| formula | symmetry | case | method | result |
|---|---|---|---|---|
| Ba6Ni5O15 | R32, rhombohedral | 9 GPa | DFT-r2SCAN | maximum atom-resolved spin moment 1.605 μ_B |
| ScV2 | P6/mmm, hexagonal | - | optPBE-vdW | cell volume per atom 16.5 Å³ per atom |